DFT results

compound, symmetry, system, functional, remark, surface energy [J m-2], experimental value
MgCo3O4, C2/m, "(100) surface, 9.5 Å film", DFT-PBEsol, not the ground state, 1.3, -
In2Al5, C2/m, "(100) facet, film 13.4 angstroms in thickness", PET-OMat-S (machine-learned potential), -, 0.7, -
anhydrite (CaSO4), Cmcm, "(100) facet, film 10.5 angstroms in thickness", SevenNet-0 (machine-learned potential), -, 0.2, -
TiHfCN, R3m, "(11-20) facet, film 7.8 angstroms in thickness", PET-OMAD-S (machine-learned potential), -, 3.3, -
Al2AsP, P3m1, "(11-20) facet, film 5.9 angstroms in thickness", LAK, doubtful: it includes the strain energy of another functional's geometry, 0.9, -
Mo3InSe3, P63/m, "(0001) facet, film 9.0 angstroms in thickness", DFT-PBEsol, -, 1.1, -
Al6P3Sb2As, C2, "(100) facet, film 18.4 angstroms in thickness", DFT-PBEsol, doubtful: it includes the strain energy of another functional's geometry, 0.7, -
KNa2SbS4, I-42m, "(001) facet, film 11.7 angstroms in thickness", DFT-PBE, -, 0.2, -
MoAl12, Im-3, "(001) facet, film 11.3 angstroms in thickness", DFT-PBEsol, -, 1.3, -
ZrNbBSi, R3m, "(11-20) facet, film 6.8 angstroms in thickness", RPBE, doubtful: it includes the strain energy of another functional's geometry, 2.1, -
In3AlGaP5, Cm, "(010) facet, film 6.0 angstroms in thickness", AM05, doubtful: it includes the strain energy of another functional's geometry, 0.8, -
TiGeSi, Imm2, "(010) surface, 3.5 Å film", vdW-DF-C09, doubtful: it includes the strain energy of another functional's geometry, 1.6, -
MgSiO3 ilmenite, -, "(0001) facet, film 18.3 angstroms in thickness", PBEsol+D3, doubtful: it includes the strain energy of another functional's geometry, 1.7, -
chalcopyrite-type ZnSnSb2, -, "(110) facet, film 8.9 angstroms in thickness", optB88-vdW, doubtful: it includes the strain energy of another functional's geometry, 0.6, -
ScAlN2, Pna21, "(010) facet, film 13.7 angstroms in thickness", r²SCAN+rVV10, -, 2.1, -
MnFe3, C2/m, "(010) facet, film 4.8 angstroms in thickness", DFT (LDA), doubtful, 3.7, -
CoPt, R-3m, "(11-20) surface, 9.3 Å film", DFT (LDA), -, 2.6, -
GeBi2S2Te2, R-3m, "(10-11) facet, film 3.5 angstroms in thickness", MACE-MPA-0 (machine-learned potential), -, 0.2, -
rutile SnO2, P42/mnm, "(100) facet, film 11.9 angstroms in thickness", DFT-PBEsol, -, 1.3, -
Nb5CN4, I4/m, "(110) facet, film 14.8 angstroms in thickness", DFT-PBE, doubtful: it includes the strain energy of another functional's geometry, 1.5, -
pyrite-type PdAs2, -, "(001) facet, film 12.2 angstroms in thickness", DFT-PBE, -, 0.7, -
scheelite-type ZrGeO4, -, "(001) facet, film 5.3 angstroms in thickness", DFT-PBE, doubtful: it includes the strain energy of another functional's geometry, 0.8, -
face-centered cubic Ag, -, "(001) facet, film 8.1 angstroms in thickness", EAM (force field), -, 0.7, Ag (Fm-3m): mean surface energy 1.14 J/m² (crystal-vapour)
RbLuOS, R3m, "(11-20) surface, 7.4 Å film", DFT-r2SCAN, doubtful: it includes the strain energy of another functional's geometry, 0.3, -
NiCu, P-6m2, "(11-20) surface, 4.9 Å film", EAM (force field), -, 2.8, -
Si2CGe, R3m, "(11-20) facet, film 8.4 angstroms in thickness", DFT-PBEsol, "doubtful: the cells may differ in a second way, such as a distortion that only some of them made, so their differences needn't come from the stated change", 0.6, -
Al5PAs4, R3m, "(11-20) facet, film 6.0 angstroms in thickness", DFT-PBE, -, 0.8, -
2H delafossite CuAlO2, -, "(11-20) facet, film 7.1 angstroms in thickness", rigid-ion Morse (force field), -, 1.5, -
CuP2, P21/c, "(001) facet, film 3.5 angstroms in thickness", PBE+D3(BJ), doubtful: it includes the strain energy of another functional's geometry, 1.2, -
CsRb4Ca2As3, I4/mmm, "(100) surface, 10.9 Å film", DFT-r2SCAN, -, 0.3, -
AgInSe2, P3m1, "(11-20) facet, film 6.4 angstroms in thickness", DFT (LDA), -, 0.3, -
rutile HfO2, -, "(110) facet, film 3.5 angstroms in thickness", revPBE, doubtful: it includes the strain energy of another functional's geometry, 1.9, -